At the HSE06 hybrid DFT level, interstitial Au in γ-InSe (atoms exchanged with reservoirs of the pure elements) (remark: a lower state may be missing; not checked against measurements) shows a formation energy (EF = Eg/2) of 1.19 eV, an equilibrium charge state for a mid-gap Fermi level of 1 e and a formation energy at the VBM for charge state +1 of 0.61 eV. At the PBEsol on HSE06 geometries level, Hg on the Ga site in GaN (charge +1, spin 1, about Cs symmetry, nucleus: Ga with 4 N at 1.93 to 1.95 Å, 3.91 Å from the atom with the most spin, mean of 2 alike) shows a nuclear quadrupole coupling constant (NQCC) of gallium-69 of -7.02 MHz and a ∫(ρ↑ − ρ↓) dV over the atom's Voronoi cell of 0.004 electrons. According to ωB97M-V//ωB97X-D3(BJ), the gas-phase reaction between IrH(CO)4 and atomic Cl yielding Ir(CO)4 and HCl by abstraction (remark: this method missed its lab check on activation energies; strong spin-orbit coupling is left out) has an enthalpy of activation at 298 K (doublet pathway, from separated reactants) of -44.4 kJ mol⁻¹. At the optB86b-vdW level, the BN/In2Te3 heterobilayer with polar α-In2Se3-type In2Te3 (√3×√3 on 1×1 cells, relative rotation 30°, lattice mismatch taken up by the polar layer, on switching its dipole from away from BN to toward it) (remark: not checked against measurements; sensitive to the choice of valence shells) shows an energy difference per unit area (final minus initial) of 0.31 meV/Å^2. According to HSE06 hybrid DFT, Hf on Al's site next to interstitial O in alpha-Al2O3 in R-3c (charge +2, spin 1/2, about C1 symmetry, nucleus: O with 4 Al at 1.89 to 1.95 Å, 2.27 Å from the atom with the most spin) has a ¹⁷O Fermi contact term of -8.02 MHz, an anisotropic part b of the ¹⁷O hyperfine interaction (A∥ = a_iso + 2b) of -7.79 MHz, a ¹⁷O quadrupolar coupling constant CQ of -2.57 MHz, an electric field gradient asymmetry parameter of 0.83, a ∫(ρ↑ − ρ↓) dV over the atom's Voronoi cell of 0.041 electrons and a s-orbital spin population in the atom's PAW sphere of 0.001 electrons. According to harmonic transition-state theory on optB88-vdW//rev-vdW-DF2, the reaction WO2* → WO* + O* on Si-terminated tetragonal WSi2(112) precovered with 12.1 O per nm² (1.24 nm² cell) (remark: the same calculation in rev-vdW-DF2 missed its lab check on clean surfaces' barriers; the surface itself rearranges; the layer rearranges into a higher form than its reference, and a lower one may exist; an adsorbed state may be short-lived; may include a further rebuilding of the surface; no saddle, and the path may rise further) has a 200 °C forward rate constant, log10(k/s⁻¹) of -10.4, a 300 °C forward rate constant, log10(k/s⁻¹) of -6.4 and a 400 °C forward rate constant, log10(k/s⁻¹) of -3.7. At the r2SCAN meta-GGA level, an In atom (with a share of the trapped electrons; neighbours O at 2.12, 2.14, 2.16 and 2.45 Å; nearest metal Zn at 2.75 Å; 3.15 Å from the defect) at interstitial H (charge -1; as a hydroxyl; nearest metals Zn at 2.4 Å, Zn at 2.4 Å, Ga at 2.8 Å, In at 2.9 Å and Ga at 3.0 Å) in amorphous InGaZnO_x (In/Ga/Zn molar ratio 2/1/1) (remark: such values missed their lab check, which had only other elements; a learned potential made the glass; it may ionize in a larger cell; metals trap two of the electrons, and in HSE06 such forms are almost never as stable as charge +1; the sign means little, as η is near 1) shows a ¹¹⁵In C_Q of 264 MHz and a quadrupolar asymmetry parameter ηQ of 0.96. According to rev-vdW-DF2, the reaction Al(CH3)2Cl* → Al(CH3)Cl* + CH3* on Al-terminated Al3Ti(110) precovered with 6.4 I per nm² (1.4 nm² cell) (remark: this method missed its lab check on clean surfaces' barriers; the surface itself rearranges; the layer rearranges into a lower form than its reference; an adsorbed state may be short-lived; the layer has a lower arrangement that the search missed; the barrier may be too high, as the path starts above the reactants' lowest state; counts from the reactant's rearranged layer; the top may be too high, as its layer is in a higher form than the reactant's; DFT didn't follow the whole path) has a forward barrier Ea,fwd, referenced to the adsorbed reactant of 1.83 eV. According to HSE06-D3(BJ)//r2SCAN+rVV10, the etch reaction ZrF4(s) + 2 CH3CN(g) → ZrF4(CH3CN)2(g) of ZrF4(s) in C2/c (remark: only r2SCAN+rVV10 has a lab check's verdict) has a ΔE_overall per atom removed of 1.10 eV. According to HSE06 hybrid DFT, hydrogen interstitial (H_i) in a-In-Si-Zn-O with In:Si:Zn = 3:1:2 (average over sites) (remark: a learned potential made the glass; not checked against measurements; the RPA puts such levels lower in energy) has a (+1/-1) transition level below the conduction band minimum (only hydride configurations counted for charge -1) of -0.81 eV. At the r2SCAN on r2SCAN+rVV10 geometries level, the reaction As-As + HCl → As-Cl + H-As of one molecule with one As-As bond in amorphous As2Se3 (at one 2.53 Å bond picked for a low product, with the attacked As bonded to 2 Se and 1 As, and the leaving As to 1 Se and 2 As at angles of 85° and 95° to the bond) (remark: the same calculation in r2SCAN+rVV10 missed its lab check on reaction energies; a learned potential made the glass) shows an energy of reaction from the separated gas molecule and glass, negative when energetically favored of 0.19 eV. According to RPBE//rev-vdW-DF2, the reaction Si2H6* → 2 SiH3* on Co/Si-terminated CoSi(100) precovered with 1.3 iPr-amd per nm² (1.56 nm² cell, iPr-amd: N,N'-diisopropylacetamidinate) (remark: it may split as it lands; the barrier may be too high, as the path starts above the reactants' lowest state) has a forward barrier Ea,fwd, referenced to the adsorbed reactant of 1.14 eV. According to rev-vdW-DF2, the band of the O-H stretch of OH bonded to Ga (5 modes per cell) at the reacting site before the step O-H* + MoO2Cl2 → O-MoO2Cl* + HCl on GaAs(110), with one OH on each top Ga and one H on each top As (1.4 nm² cell) has a harmonic freq. (intensity-weighted avg.) of 3651 cm^-1. At the r2SCAN meta-GGA level, As on the Zn site in cubic MgZn7Se8 in F-43m, cubic (ordered compound, not a random alloy, Wyckoff site 4b, 4 × Se at d_avg = 2.47 Å) shows a nearest-neighbour distance dNN of As (neighbour: Se), charge +2 of 2.50 Å, an As dopant offset from the lattice site at q = +2 of 0.01 Å, a nearest-neighbour distance dNN of As (neighbour: Zn), charge -1 of 2.45 Å and an As dopant offset from the lattice site at q = -1 of 0.82 Å. At the DFT (PBEsol) level, diffusion of B through the fcc Cu lattice (remark: the same calculation in r2SCAN missed its lab check) shows a B interstitial migration energy barrier of 0.98 eV. At the transition-state theory on RPBE with PBEsol's prefactor level, a single Fe atom adsorbed at the B step edge (triangular microfacet) of Pt(111) (remark: the same calculation in r2SCAN+rVV10 missed its lab check on barriers) shows a k_terrace per path for hopping (T = 25 °C) of 5.7e+08 s⁻¹, a k_terrace per path for hopping (T = 100 °C) of 3.3e+09 s⁻¹, a k_terrace per path for hopping (T = 250 °C) of 2.4e+10 s⁻¹ and a k_terrace per path for hopping (T = 400 °C) of 7.2e+10 s⁻¹. At the ωB97X-D3(BJ) level, gaseous Hf(SiH3)(NMe2)3 (name: tris(dimethylamido)(silyl)hafnium) shows a zero point energy (ZPE) of 7.349 eV. According to HISS, a defect pair of Mg on the Si site and B on the C site in 4H-SiC (on the quasi-cubic site of C and the quasi-cubic site of Si, net spin 1 μB at charge +2 and 2 μB at charge +1) (remark: it has rearranged away from the named sites; one charge is never the lowest (negative U); the same atoms are lower as another defect; from an extrapolated curve; such barriers missed their lab check, and real ones can be far lower) has an electron capture barrier Eb (classical, CCD, initial charge state q = +2) of 1.05 eV and a classical hole capture barrier at charge +1 from the configuration coordinate diagram of 1.07 eV. According to DD-PBE0 on HSE06 geometries, a defect pair of N on the O site and B on the Mg site in MgO (charge -1, spin 1/2, about Cs symmetry, nucleus: O with 5 Mg at 1.97 to 2.08 Å, 2.4 Å from the atom with the most spin, mean of 2 alike) (remark: this charge is never the stable one) has a ¹⁷O Fermi contact term of -53.5 MHz, an anisotropic part b of the ¹⁷O hyperfine interaction (A∥ = a_iso + 2b) of -5.98 MHz, a ¹⁷O quadrupolar coupling constant CQ of 0.93 MHz and a ∫(ρ↑ − ρ↓) dV over the atom's Voronoi cell of 0.044 electrons. At the r2SCAN meta-GGA level, an O atom (bonded to 2 In and 1 Ga; 3.46 Å from the defect) at interstitial H (charge +1; as a hydroxyl; nearest metals Ga at 2.3 Å, Ga at 2.7 Å, In at 2.7 Å, Ga at 2.8 Å and Ga at 2.9 Å) in non-crystalline In-Ga oxide of metal composition In:Ga = 1:2 (remark: such values missed their lab check; a learned potential made the glass; includes a lasting rearrangement of the glass) shows a C_Q(¹⁷O) of 6.33 MHz and a quadrupolar asymmetry parameter ηQ of 0.13. According to PBE0-D3(BJ) on r2SCAN+rVV10 geometries, one Xe atom in TiSi2O6 (amorphous) (at one cell's bottleneck, in a ring of 2 Ti, 4 Si and 6 O atoms, centred 1.86 Å from the nearest atom of the undisturbed glass, closest contact Xe to O 2.79 Å) (remark: not checked against measurements; a learned potential made the glass) has an ETS − E_gas for permeation (TS: highest point of the easiest path through the glass, gas: free-gas reference state) of 3.20 eV and an overall diffusion barrier along the optimal minimum-energy path (MEP) through the glass, referenced to the lowest-energy site of 3.44 eV. At the PBEsol + Landauer transport level, Cu substituting for Co at the Σ3 (112)[1-10] symmetric tilt grain boundary in fluorite CoSi2 (2.89 solute atoms per nm²) (remark: the same calculation in r2SCAN missed its lab check on pure metals' clean boundaries; the solute changed the boundary's structure; may not be converged) shows a segregation-induced change in GB specific resistance of -0.37 fΩ m², an ASR (area-specific resistance) of 1.23 fΩ m², an average probability of electron reflection of 50.2 % and a ballistic Landauer conductance per unit area of 0.4074 ×10¹⁵ S/m². At the HSE06 on r2SCAN geometries level, an O atom (bonded to 1 In and 3 Zn; 2.86 Å from the defect) at an O vacancy holding one H (charge +1; as H on metal; the missing O was bonded to 1 In and 3 Zn; nearest metals Zn at 1.8 Å, In at 2.1 Å, Zn at 2.5 Å, Zn at 2.6 Å and Zn at 2.9 Å) in amorphous In-Zn oxide (In:Zn = 1:3) (remark: such values missed their lab check; a learned potential made the glass) shows a C_Q(¹⁷O) of 3.65 MHz. According to r2SCAN meta-GGA, nickel interstitial in amorphous LaAlO3 (q = 0, average of the lowest-energy sites of the cells) (remark: not checked against measurements; a learned potential made the glass) has a dissolution energy relative to bulk Ni of 1.67 eV and a solution energy (atomic Ni reference) of -2.92 eV. According to r2SCAN on HSE06 geometries, a defect pair of interstitial Cu and Hf on the Si site in alpha-quartz SiO2 in P3221, trigonal (charge 0, spin 1/2, about C1 symmetry, nucleus: Si with 4 O at 1.59 to 1.62 Å, 4.72 Å from the atom with the most spin) (remark: this charge is never the stable one; the isotropic part lacks core polarization) has an isotropic ²⁹Si hyperfine parameter A_iso of -7.14 MHz and a ²⁹Si dipolar hyperfine coupling T (A∥ = a_iso + 2T) of -0.35 MHz. At the PBEsol ΔSCF on r2SCAN+rVV10 geometries level, a surface Zn atom (bonded to 3 O, and to O of the adsorbate; 1.2 Å below the adsorbate-free surface's top heavy atom) beside the adsorbed product of the step O-H* + AlMe2(OiPr) → O-AlMe(OiPr)* + CH4 on hydroxylated wurtzite ZnO(0001) (5.6 bridging OH/nm²) (areal coverage of 0.92 per square nanometer) (remark: its lab check passed, but had no case like this; the slab has an unscreened polarization field; the slab's own field lowers the top's lines by roughly 0.2 eV against the substrate's; its calibration, in a metal, may not carry over; the product may have lower forms) shows a Zn 2p3/2 core ionization energy (relative to the vacuum level of the surface with no adsorbate, calibrated using one experimental peak) of 1024.46 eV. According to r2SCAN meta-GGA, an O atom (bonded to 4 Zn; 3.11 Å from the defect) at an O vacancy holding one H (charge +1; as H on metal; the missing O was bonded to 4 Zn; nearest metals Zn at 1.9 Å, Zn at 2.0 Å, Zn at 2.1 Å, Zn at 3.1 Å and Zn at 3.1 Å) in non-crystalline In-Zn oxide of metal composition In:Zn = 1:5 (remark: such values missed their lab check; a learned potential made the glass) has a C_Q(¹⁷O) of 3.42 MHz and a quadrupolar asymmetry parameter ηQ of 0.39. According to HSE06 on r2SCAN geometries, an O atom (neighbours Zn at 1.86 Å (which has 4 O), In at 2.04 Å (6 O), In at 2.17 Å (5 O); 2.55 Å from the defect) at interstitial H (charge -1; as H on metal; nearest metals In at 1.9 Å, In at 2.0 Å, Zn at 2.8 Å, In at 2.9 Å and Zn at 3.1 Å) in non-crystalline In-Zn oxide of metal composition In:Zn = 1:2 (remark: such values missed their lab check; a learned potential made the glass; usually not the lowest form at this charge) has a C_Q(¹⁷O) of 4.55 MHz and a quadrupolar asymmetry parameter ηQ of 0.57. According to HSE06 on r2SCAN+rVV10 geometries, orthorhombic Pca2₁ ZrO2 ((101) film, ε_biax = 0%, homogeneous ferroelectric switching, oxygen-crossing path, Pbcm intermediate structure) has a calculated energy band gap (at the transition state) of 5.51 eV. According to r2SCAN+rVV10, a polar o-phase (Pca21) HfO2 (011) film with 8 layers of metal ions and vacuum on both sides (polar axis along c, 1 HF adsorbed on each surface per 37 Å² cell) (remark: not checked against measurements; the bare film is only metastable; it may have no barrier to the lower form; sensitive to the arrangement of H; only metastable) has an IE shift vs. bare film (from bulk Ev, avg. of both faces) of 1.78 eV. According to optB88-vdW//rev-vdW-DF2, the reaction MoF6(g) + 2 NH3(g) → MoN(s) + 1/2 N2(g) + 6 HF(g) (remark: this method missed its lab check, putting depositions too far uphill) has an electronic reaction energy ΔEr of 2.27 eV, a reaction free energy ΔG(T = 200 °C, pi = 1 bar for each gas) of -0.20 eV, a reaction free energy ΔG(T = 300 °C, pi = 1 bar for each gas) of -0.67 eV and a reaction free energy ΔG(T = 400 °C, pi = 1 bar for each gas) of -1.14 eV. According to rev-vdW-DF2, cyclo[C(CH3)(NCH3)N(CH3)Si] adsorbed on Ni(111) (remark: a bond is so stretched that an adsorbate may be little more than its pieces; some starts fell apart, so it may be short-lived) has a minimum adsorbate–surface N–Ni distance of 1.94 Å, a minimum adsorbate–surface C–Ni distance of 1.99 Å, a minimum adsorbate–surface Si–Ni distance of 2.15 Å, a r_max(C–N), adsorbate-internal bonds of 1.48 Å, an internal C-C bond length of the adsorbate of 1.52 Å and a Si–N bond distance in the adsorbate of 1.73 Å.